First-principles data

Compound & Space group & Case & Method & Remark & Result \\
\hline
amorphous InGaZnO4 of low density (4.75 g/cm³) & - & O atom (bonded to 2 Ga and 1 Zn at 1.81 to 1.98 Å), defect-free, quenched sample 3 & r2SCAN with semicore states & such values missed their lab check; a learned potential made the glass & ¹⁷O quadrupole coupling constant (C_Q) 5.59 MHz \\
isolated neutral Li–Cd diatomic system & - & lowest electronic state found, head-on collision, by centre-of-mass energy & scalar-relativistic Hartree-Fock & not checked against measurements & r$_{min}$(E = 1000 eV) 0.3282 Å; r$_{min}$(E = 3000 eV) 0.1953 Å \\
zinc-blende InAs & F-43m & Na on In's site & r2SCAN+rVV10 & the spin is unsure & unpaired-spin count for q = -1 1; local magnetic moment on the Na atom in charge state -1, within its PAW sphere 0.01 μB \\
(100) slab in vacuum with 8 cation layers cleaved from bulk rock-salt MgO (space group Fm-3m) & - & 2×2 cell, with 1 H2O taken up on each face per 35 Å² cell & one-shot HSE06 on r2SCAN+rVV10 orbitals and geometries & not checked against measurements & energy relative to the bulk rock salt (Fm-3m) phase and free H2O at 0 K 106.6 meV per cation \\
ordered Hf$_{0.5}$Zr$_{0.5}$O$_2$ & Pc & $\mathrm{Ga_{i}}$ migration, an ordered alloy, path: the lowest for long-range travel along one line, charge +1 & DFT-PBEsol & not checked against measurements & migration barrier E$_m$ 1.67 eV \\
wurtzite GaN & P63mc & Sb on N's site, in its lowest form at each charge & DFT-HSE06 & not checked against measurements & relaxation volume of the defect with charge +1, electron chemical potential at the VBM 23.5 Å3; trace of the relaxation volume tensor for q = +1, E$_F$ at the CBM 29.6 Å3; change in formation energy per unit tensile biaxial strain in the (001) plane for charge state +1 with the Fermi level at the valence band maximum -419 meV/%; dE_f/dε for uniaxial stress ∥ [100] (ε > 0 in tension, q = +1, E$_F$ = E$_{VBM}$, min. over orientations) -183 meV/%; formation energy change per unit tensile strain under [100] uniaxial stress, highest value over orientations, q = +1, E$_F$ at the valence band maximum -122 meV/% \\
gas-phase dissociation AlMe(OH) → Al(OH) + CH3 & - & - & B2GP-PLYP-D3(BJ)//ωB97X-D3(BJ) & not checked against measurements & BDE at 0 K 1.39 eV \\
an isolated pair of neutral F and Ir atoms & - & lowest electronic state found, relative to the separate atoms & scalar-relativistic r2SCAN & not checked against measurements & interaction potential at an internuclear distance of 0.2 Å 10771.1 eV; interaction potential at an internuclear distance of 0.25 Å 6640.5 eV; interaction potential at an internuclear distance of 0.3 Å 4274.1 eV; interaction potential at an internuclear distance of 0.35 Å 2846.4 eV; interaction potential at an internuclear distance of 0.4 Å 1971.1 eV; interaction potential at an internuclear distance of 0.45 Å 1407.0 eV \\
CoSi$_2$/Hf$_{0.5}$Zr$_{0.5}$O$_2$/CoSi$_2$ capacitor (polar Pca2_1 (001) film, (110) electrodes, short-circuited) & - & 8 cation planes thick, ordered alloy, fluorite-type CoSi2 strained to fit the film, abrupt single-domain model, polarization counted from cubic fluorite & r2SCAN+rVV10 & not checked against measurements & polarisation along the film normal at mid-thickness as a proportion of its bulk value 110 % \\
t-HfO$_2$:Eu (P42/nmc) with 12.5% Eu on the cation sublattice and 3.12% charge-compensating V_O on the O sublattice & - & stress-free, one quasi-random Hf28Eu4O62 cell & DFT-PBEsol & not checked against measurements; the tetragonal cell is distorted, and is tetragonal only on average & shortest pseudocubic lattice parameter 5.118 Å; intermediate pseudo-cubic cell parameter 5.118 Å; longest pseudocubic axis 5.137 Å \\
wurtzite aluminum nitride & - & diffusion of the $\mathrm{C_{N}}$-$\mathrm{v_{N}}$ complex, path: the lowest for long-range travel within one plane, charge 0 & DFT-HSE06 & a rival form or path lies close; not checked against measurements & ΔV$_m$ (> 0 if the migration barrier rises under compression) 5.1 Å3; slope of migration energy vs. tensile biaxial strain in the (001) plane -29 meV/%; minimum strain derivative of the migration barrier over orientations, uniaxial stress along [100] (tensile strain positive) -33 meV/%; highest change in migration barrier per unit tensile strain over all orientations, uniaxial stress along [100] 24 meV/% \\
bilayer of α-In2Se3-type Ga2Se3 (fourfold side down) sliding from AbBcA BaAcB to AbBcA CbBaC stacking & - & sites lettered from the bottom, anions in capitals & DFT (LDA) & not checked against measurements; rough, as the gap is nearly or fully closed & change in the electrostatic potential offset (upper vacuum plateau minus lower) -9.7 mV; 2D switchable OOP polarization (half the absolute change in dipole moment per area) 0.043 pC/m; peak interlayer shear stress (out of AbBcA BaAcB stacking) 313 MPa \\